Calculated properties

ScCu₂Zn₂ [I4/mmm] | r2SCAN | hyperbolic spectral bandwidth Δ(ħω) 0.00 eV | avg. Im ε_inter for λ from 800 to 2500 nm 30
Hf₆NiSi₂ [P-62m] | r2SCAN | hyperbolic spectral bandwidth Δ(ħω) 0.00 eV | avg. Im ε_inter for λ from 800 to 2500 nm 31